Within LDA, CrWMo2Pt8 (I4/mmm) (remark: doubtful: it includes the strain energy of another functional's geometry) is found to have an energy of mixing from WMoPt4 and CrMoPt4 in the P4/mmm structure of -0.042 meV/atom.